Formula; Space group; System; Functional; Work function [eV]
SrMgSn(100) surface; Pnma, no. 62; 16.2 Å film; DFT-PBEsol; 4.20
BaY2Ag3(110) surface; P4/mmm, no. 123; 7.9 Å film; DFT-r2SCAN; 2.81
ScZr3In3(0001) surface; P63/m, no. 176; 7.3 Å film; DFT-HSE06; 4.09
Ni4AgS8(001) surface; F-43m, no. 216; 4.8 Å film; DFT-PBEsol; 5.63